At the DFT-PBEsol level, NbMo₂Cu [Ama2, No. 40] (remark: doubtful) shows a total EPC strength λ of 1.905 and an electron mean free path at 300 K of 0.861 nm.
According to SevenNet-0 (machine-learned potential), TaWMo₂ [C2/m, No. 12] has an enthalpy of formation of -0.17 eV/atom.
According to DFT-HSE06, CaZrHf₂O₇ [C2, No. 5] (+1% biaxial strain in the (001) plane) (remark: without LO-TO splitting) has a top zone-centre optical mode of 840 1/cm.
At the DFT-PBEsol level, CaLa₂VO₆ [R3̄, No. 148] shows an enthalpy of formation of -3.11 eV/atom.